formula, symmetry, theory, result
HfMn2Ge2, I4/mmm, DFT (r2SCAN), field gradient Vzz (Hf) -5.88 ×10²¹ V/m²; field gradient's asymmetry (Hf) 0.00; quadrupole coupling size (Hf) 479 MHz; highest NQR line (Hf) 103 MHz; field gradient Vzz (Mn) 3.44 ×10²¹ V/m²; field gradient's asymmetry (Mn) 0.00
tetragonal Rh5Zn2Sn intermetallic, "I4/mmm, No. 139", DFT (r2SCAN), field gradient Vzz (Zn) -0.27 ×10²¹ V/m²; field gradient's asymmetry (Zn) 0.00; quadrupole coupling size (Zn) 0.805 MHz; highest NQR line (Zn) 0.242 MHz; field gradient Vzz (Sn) -2.35 ×10²¹ V/m²; field gradient's asymmetry (Sn) 0.00
tetragonal Ca2CuO2Cl2, "I4/mmm, No. 139", r2SCAN+U, field gradient Vzz (Cl) -0.46 ×10²¹ V/m²; field gradient's asymmetry (Cl) 0.00; quadrupole coupling size (Cl) 0.903 MHz; highest NQR line (Cl) 0.452 MHz
monoclinic silver magnesium chloride (Ag5MgCl12), "C2/m, No. 12", r2SCAN+rVV10, field gradient Vzz (Mg) -0.99 ×10²¹ V/m²; field gradient's asymmetry (Mg) 0.18; quadrupole coupling size (Mg) 4.74 MHz; highest NQR line (Mg) 1.41 MHz
tetragonal magnesium cobalt hafnium oxide (Mg30CoHfO32), "P4/mmm, No. 123", r2SCAN+U, field gradient Vzz (Co) 1.01 ×10²¹ V/m²; field gradient's asymmetry (Co) 0.05; quadrupole coupling size (Co) 10.3 MHz; highest NQR line (Co) 2.21 MHz; field gradient Vzz (Hf) -4.44 ×10²¹ V/m²; field gradient's asymmetry (Hf) 0.76
monoclinic Pd2AuGa4 intermetallic, "C2/m, No. 12", DFT (r2SCAN), field gradient Vzz (Pd) -8.34 ×10²¹ V/m²; field gradient's asymmetry (Pd) 0.63; quadrupole coupling size (Pd) 133 MHz; highest NQR line (Pd) 37.4 MHz
orthorhombic strontium carbide (SrC2), "Immm, No. 71", DFT (r2SCAN), field gradient Vzz (Sr) -2.99 ×10²¹ V/m²; field gradient's asymmetry (Sr) 0.98; quadrupole coupling size (Sr) 22.0 MHz; highest NQR line (Sr) 3.37 MHz; field gradient Vzz (C) -6.78 ×10²¹ V/m²; field gradient's asymmetry (C) 0.00
AgIn3Te4, P-4m2, r2SCAN+rVV10, field gradient Vzz (Ag) -2.54 ×10²¹ V/m²; field gradient's asymmetry (Ag) 0.00
rhombohedral strontium calcium nickel boride (Sr2CaNi7B2), "R-3m, No. 166", DFT (r2SCAN), field gradient Vzz (Sr) -2.64 ×10²¹ V/m²; field gradient's asymmetry (Sr) 0.00; quadrupole coupling size (Sr) 19.5 MHz; highest NQR line (Sr) 3.25 MHz; field gradient Vzz (Ca) 5.95 ×10²¹ V/m²; field gradient's asymmetry (Ca) 0.00
ScAsS3, Pnma, r2SCAN+rVV10, field gradient Vzz (Sc) -0.47 ×10²¹ V/m²; field gradient's asymmetry (Sc) 0.68; quadrupole coupling size (Sc) 2.51 MHz; highest NQR line (Sc) 0.511 MHz; field gradient Vzz (As) -13.7 ×10²¹ V/m²; field gradient's asymmetry (As) 0.06
CaLaAg, I4mm, DFT (r2SCAN), field gradient Vzz (Ca) -0.50 ×10²¹ V/m²; field gradient's asymmetry (Ca) 0.00; quadrupole coupling size (Ca) 0.495 MHz; highest NQR line (Ca) 0.106 MHz; field gradient Vzz (La) -5.59 ×10²¹ V/m²; field gradient's asymmetry (La) 0.00
tetragonal scandium boride (ScB4), "P4/mbm, No. 127", DFT (r2SCAN), field gradient Vzz (Sc) -0.44 ×10²¹ V/m²; field gradient's asymmetry (Sc) 0.39; quadrupole coupling size (Sc) 2.32 MHz; highest NQR line (Sc) 0.489 MHz